Simulation summary

B3LYP-D4/C-PCM predicts that the first intermediate in the aqueous oxidation of the Si-P bond of Si(OH)3-PH2 (a cluster model of phosphorus-doped silicon) by peracetic acid (3 further explicit waters, etchant at 1 mol/L, multistep oxidation; at this point: with the bond whole after the oxidant has split) has a length of the Si–P bond to the leaving group of 2.282 Å.
r²SCAN+rVV10 predicts that the reaction O-Ga(NMe2)2* + H2O → O-Ga(NMe2)(OH)* + HNMe2 (co-reactant's ligand exchange; following O-H* + Ga(NMe2)3 → O-Ga(NMe2)2* + HNMe2; the grafted Ga is bonded to one O and one OH of the surface) on OH-terminated α-cristobalite SiO2(101) with 4.9 OH nm⁻² as single silanols (1.63 nm² supercell) has an energy of the slab's highest occupied state with respect to vacuum prior to reaction of -5.57 eV, a pre-reaction slab LUMO (vs. vacuum) of -1.13 eV and an outward dipole change Δμ per cell (TS − initial surface) of 0.21 e Å.